Computed values

otherwise H-covered Si(001)-2×1 with rebonded SB steps, reaction PH3(g) → PH2* + H* (dissociative adsorption) at the two atoms of the upper terrace's last dimer (bare Si and bare Si), 4.73 nm² cell / HSE06-D3(BJ)//r²SCAN+rVV10 (remark: not checked against measurements) / adsorption energy before reaction, E(adsorbed) − E(separated): -1.03 eV / reaction energy with the separated reactants as the zero of energy, to the product: -2.40 eV